Crystal; Space group; Case; Method; Remark; Result
Ni7GeSb2P2; I4/mmm; aluminum replacing germanium (AlGe), 1 in 4; DFT (PBEsol); doubtful: it relaxed to a cell whose proportions differ from the given one's by over 8%; average DOS within approximately ±0.4 eV of the Fermi level 0.408 states/eV per atom
Pt5Cu4; I4/mmm; -; MEAM (force field); -; lowest ω_opt(Γ) (< 0 if imaginary) 71.15 cm⁻¹
ZnV2O4; I41/amd; magnesium replacing zinc (Mg_Zn), 1 in 4; r2SCAN meta-GGA; not the ground state; "lattice parameter along the a axis 5.929 Å; c-axis length 8.378 Å; avg. dopant–NN distance (4 neighbors) 1.954 Å; change in cell volume per atom 0.243 %"
(110)-oriented Fe6Co surface; I4/mmm; 4.0 Å film; r2SCAN meta-GGA; -; work function 4.84 eV
GaPSe4; P-42c; tellurium replacing selenium (TeSe), 1 in 32; DD-RSH-CAM; -; "theoretical widest band gap in the vicinity of the Fermi level 2.603 eV; theoretical E_LUMO − E_HOMO 2.603 eV"
(010)-oriented CrMnSb2O8 surface; Cmmm; 9.9 Å film; DFT (PBEsol); not the ground state; "average DOS within approximately ±0.2 eV of the Fermi level 0.099 states/eV per atom; spin polarization near the Fermi level 43.77 %; max. atomic spin moment m_s 3.331 μ_B"
Ca3Au2AgIn3; P-62m; (10-10) surface, 20.5 Å film; r2SCAN meta-GGA; -; γ_surf 0.91 J/m^2
B-Ta2O5; C2/c; Ir substituting for Ta, 1 in 8; HSE06 hybrid DFT; -; substitutional energy 9.01 eV
CaS2O6; -; scandium replacing calcium (ScCa) in a sheet, 1 in 4; DFT-LDA; -; "total magnetization of the cell 1 μ_B; max. atomic spin moment m_s 0.821 μ_B"
(100)-oriented Ba4SbI5 surface; C2/m; 10.1 Å film; DFT-LDA; -; theoretical direct band gap 1.419 eV
(100)-oriented Mg8In3 surface; C2/m; 4.8 Å film; DFT (PBEsol); -; work function 3.69 eV
BaGa2B2O7; Cmcm; neutral gallium vacancy (VGa), 24-atom cell, from the pure elements; r2SCAN+D3(BJ); doubtful: it includes the strain energy of another functional's geometry; formation energy E_f 10.29 eV
Nb3V3Mo6Si4; P1; -; DFT-LDA; doubtful: it includes the strain energy of another functional's geometry; formation energy -0.45 eV/atom
W2MoGe2Si4; I4mm; -; DFT (PBEsol); without LO-TO splitting; top zone-centre optical mode 418 cm⁻¹
(11-20)-oriented Au2AgCuIn surface; R3m; 4.5 Å film; r2SCAN meta-GGA; -; work function 4.63 eV
Ba3Sr3Ir3Al2Ga; Cm; -; DFT (PBEsol); -; average volume per atom 33.5 A^3/atom